First-principles data

r²SCAN predicts that Sr6CaTa4V2O21 (space group C2, monoclinic) has a shear modulus of 73 GPa and a Young's modulus of 186 GPa.